{"formula": "NbTaTi2O8", "sg": "Cm, no. 8", "case": "N_{O} center (site 1 of 8), 1 of 32 replaced", "xc": "DFT (r2SCAN)", "substitution energy [eV]": 2.18}
{"formula": "V5S4", "sg": "I4/m, no. 87", "case": "I_{S} center, 1 of 12 replaced", "xc": "mBEEF", "density of states within about 0.4 eV of the Fermi energy [states/eV per atom]": 0.639}
{"formula": "Zn5CdS2Se4", "sg": "P1, no. 1", "case": "Fe_{Zn} center (site 5 of 5), 1 of 10 replaced", "xc": "DFT (PBEsol)", "substitution energy [eV]": 1.62}
{"formula": "Al9NbTi2", "sg": "I4/mmm, no. 139", "case": "Hf_{Ti} center, 1 of 8 replaced", "xc": "MACE-MPA-0 (machine-learned potential)", "substitution energy [eV]": 0.09}
{"formula": "SnHf2GeO8", "sg": "C2/m, no. 12", "xc": "DFT (r2SCAN)", "unit-cell parameter a [angstrom]": 9.386, "lattice constant b [angstrom]": 6.247, "unit-cell parameter c [angstrom]": 4.736}
{"formula": "WTa10", "sg": "C2/m, no. 12", "case": "(001) facet, 12.3 Å thick film", "xc": "DFT (PBEsol)", "E_surf [J/m2]": 3.01}
{"formula": "CoNi2Al2", "sg": "I4/mmm", "case": "(001) surface, 14.4 Å film", "xc": "hybrid DFT (HSE06)", "remark": "doubtful: it includes the strain energy of another functional's geometry", "E_surf [J/m2]": 2.29}
{"formula": "Au2RbPSe4", "sg": "I222, no. 23", "case": "(100) facet, 12.8 Å thick film", "xc": "DFT (PBEsol)", "E_surf [J/m2]": 0.24}
{"formula": "AlCr4V", "sg": "P4/mmm, no. 123", "xc": "DFT (PBEsol)", "lowest zone-center optical phonon frequency (negative if imaginary) [cm-1]": 129.9}
{"formula": "Sc3Zn2In", "sg": "P4/mmm", "case": "W substituting for Sc (8-fold site), 1 in 12", "xc": "mBEEF", "remark": "doubtful: it includes the strain energy of another functional's geometry", "substitution energy [eV]": 2.44}
{"formula": "Al3Ga8", "sg": "C2/m, no. 12", "case": "V_{Ga}^0 center (site 2 of 4), 44-atom cell, Ga-rich growth conditions", "xc": "hybrid DFT (HSE06)", "remark": "doubtful: it includes the strain energy of another functional's geometry", "formation energy E_f [eV]": -0.09}
{"formula": "Ga3CuGe", "sg": "P3121, no. 152", "xc": "PET-OMat-S (machine-learned potential)", "elastic constant C44 [GPa]": 18.65, "maximum zone-centre vibrational frequency of the computational cell [cm-1]": 196.1, "mixing energy relative to CuGe4 and CuGa4 in the P3121 structure [meV atom⁻¹]": -17.26, "ν_VRH": 0.359, "polycrystalline longitudinal sound velocity [km/s]": 3.632, "shear sound speed (polycrystalline) [km/s]": 1.705}